compound, symmetry, system, functional, remark, formation energy [eV]
PdPt14W, No. 123, "neutral platinum vacancy (site 5 of 5), 32-atom supercell, referenced to the pure elements", BEEF-vdW, doubtful: it includes the strain energy of another functional's geometry, 0.79
ordered TaWS0.5Se3.5, No. 156, "neutral tungsten vacancy (next to 6 Se), 48-atom supercell, referenced to the pure elements", LDA, doubtful: it includes the strain energy of another functional's geometry, 4.80
IrRb4O4, No. 12, "neutral rubidium vacancy (6-fold site), 36-atom supercell, referenced to the pure elements", SevenNet-l3i5 (machine-learned potential), -, 1.88
InNb6S8, No. 143, "neutral sulfur-on-niobium antisite defect (site 1 of 2), 30-atom supercell, referenced to the pure elements", r2SCAN+SOC, doubtful: it includes the strain energy of another functional's geometry, 3.51